Simulation summary

DFT (PBE) gives the (100) surface of Pt2Si (I4/mmm) (11.8 Å film) (remark: doubtful: it includes the strain energy of another functional's geometry) a γ_surf of 1.45 J/m^2.
DFT (r2SCAN) predicts that a (100)-oriented surface of NiCu5 (C2/m, #12) (slab thickness = 11.4 Å) (remark: doubtful: it includes the strain energy of another functional's geometry) has a γ_surf of 1.85 J/m^2.
DFT (PBEsol) predicts that the (001) surface of Cr2VAs2I2 (C2/m) (12.2 Å film) has a γ_surf of 0.10 J/m^2.
DFT (PBEsol) predicts that a (100)-oriented surface of ordered CrP0.5As0.5 (Pmn2_1, #31) (slab thickness = 7.8 Å) (remark: doubtful) has a γ_surf of 2.15 J/m^2.